Computed values

1. amorphous InGaZnO_x (In/Ga/Zn molar ratio 1/2/1), O atom (bonded to 1 In and 2 Ga; 2.12 Å from the defect) at interstitial H (charge +1; as a hydroxyl; nearest metals Ga at 2.4 Å, Zn at 2.6 Å, Ga at 2.7 Å, Ga at 3.3 Å and In at 3.4 Å): LAK on r²SCAN geometries (remark: such values missed their lab check; a learned potential made the glass; the sign means little, as η is near 1) oxygen-17 quadrupolar coupling C_Q -3.56 MHz
2. amorphous Ga<sub>2</sub>O<sub>3</sub>, O atom (bonded to 3 Ga; 2.84 Å from the defect) at an O vacancy holding two H (charge +2; as one H on metal and a hydroxyl; the missing O was bonded to 3 Ga; nearest metals Ga at 1.7 Å, Ga at 2.1 Å, Ga at 2.9 Å, Ga at 3.3 Å and Ga at 3.4 Å): HSE06 on r²SCAN geometries (remark: such values missed their lab check; a learned potential made the glass) oxygen-17 quadrupolar coupling C_Q 6.71 MHz
3. amorphous InGaZnO_x (In/Ga/Zn molar ratio 2/3/1), O atom (bonded to 1 In and 2 Ga; to 1 In and 3 Ga without the defect; 2.94 Å from the defect) at an O vacancy holding one H (charge +1; as H on metal; the missing O was bonded to 1 In, 1 Ga and 1 Zn; nearest metals In at 1.7 Å, Zn at 2.1 Å, Ga at 2.4 Å, In at 3.2 Å and In at 3.4 Å): r2SCAN meta-GGA (remark: such values missed their lab check; a learned potential made the glass; includes a lasting rearrangement of the glass) oxygen-17 quadrupolar coupling C_Q 5.43 MHz, η<sub>Q</sub> 0.34
4. amorphous Ga-Zn oxide (Ga:Zn = 1:1), O atom (bonded to 1 Ga and 3 Zn; 3.62 Å from the defect) at an O vacancy (charge 0; the missing O was bonded to 2 Ga and 1 Zn; nearest metals Ga at 1.2 Å, Ga at 1.7 Å, Zn at 2.7 Å, Ga at 3.1 Å and Zn at 3.3 Å): r2SCAN meta-GGA (remark: such values missed their lab check; a learned potential made the glass) oxygen-17 quadrupolar coupling C_Q 4.04 MHz, η<sub>Q</sub> 0.52
5. amorphous InGaZnO_x (In/Ga/Zn molar ratio 3/2/1), O atom (bonded to 2 In, 1 Ga and 1 Zn; to 2 In and 1 Ga without the defect; 3.84 Å from the defect) at interstitial H (charge +1; as a hydroxyl; nearest metals Zn at 2.4 Å, In at 2.5 Å, Zn at 2.5 Å, Ga at 2.6 Å and Zn at 2.7 Å): LAK on r²SCAN geometries (remark: such values missed their lab check; a learned potential made the glass) oxygen-17 quadrupolar coupling C_Q -1.43 MHz
6. amorphous InGaZnO_x (In/Ga/Zn molar ratio 1/1/4), O atom (bonded to 2 Ga and 1 Zn; 2.81 Å from the defect) at an O vacancy holding one H (charge +1; as H on metal; the missing O was bonded to 1 Ga and 2 Zn; nearest metals Ga at 1.8 Å, Zn at 2.1 Å, Zn at 2.8 Å, Zn at 3.2 Å and Zn at 3.3 Å): LAK on r²SCAN geometries (remark: such values missed their lab check; a learned potential made the glass) oxygen-17 quadrupolar coupling C_Q 3.99 MHz
7. amorphous InGaZnO_x (In/Ga/Zn molar ratio 2/1/3), O atom (bonded to 1 In, 1 Ga and 2 Zn at 1.87 to 2.21 Å), melt-quench model no. 4, without defects: LAK on r²SCAN geometries (remark: such values missed their lab check; a learned potential made the glass) oxygen-17 quadrupolar coupling C_Q -2.30 MHz
8. amorphous InGaZnO_x (In/Ga/Zn molar ratio 10/1/1), O atom (bonded to 3 In; 3.03 Å from the defect) at an O vacancy holding one H (charge +1; as H on metal; the missing O was bonded to 4 In; nearest metals In at 2.0 Å, In at 2.5 Å, In at 2.6 Å, In at 3.4 Å and In at 4.2 Å): LAK on r²SCAN geometries (remark: such values missed their lab check; a learned potential made the glass) oxygen-17 quadrupolar coupling C_Q 3.21 MHz
9. amorphous In-Ga mixed oxide with a molar In-to-Ga ratio of 1:5, O atom (bonded to 3 Ga at 1.81 to 2.13 Å), melt-quench model no. 5, without defects: r²SCAN with semicore states (remark: such values missed their lab check; a learned potential made the glass) oxygen-17 quadrupolar coupling C_Q 2.59 MHz
10. amorphous Ga-Zn mixed oxide with a molar Ga-to-Zn ratio of 2:1, O atom (bonded to 1 Ga and 2 Zn; 3.77 Å from the defect) at interstitial H (charge +1; as a hydroxyl; nearest metals Ga at 2.5 Å, Zn at 2.6 Å, Ga at 3.2 Å, Zn at 3.3 Å and Ga at 3.3 Å): r2SCAN meta-GGA (remark: such values missed their lab check; a learned potential made the glass; includes a lasting rearrangement of the glass) oxygen-17 quadrupolar coupling C_Q 4.98 MHz, η<sub>Q</sub> 0.34
11. amorphous In-Ga mixed oxide with a molar In-to-Ga ratio of 2:1, O atom (bonded to 3 In and 1 Ga at 1.92 to 2.46 Å), melt-quench model no. 4, without defects: LAK on r²SCAN geometries (remark: such values missed their lab check; a learned potential made the glass) oxygen-17 quadrupolar coupling C_Q -1.97 MHz
12. amorphous In-Zn mixed oxide with a molar In-to-Zn ratio of 1:3, O atom (bonded to 4 In at 2.11 to 2.51 Å), melt-quench model no. 6, without defects: r²SCAN with semicore states (remark: such values missed their lab check; a learned potential made the glass) oxygen-17 quadrupolar coupling C_Q 1.97 MHz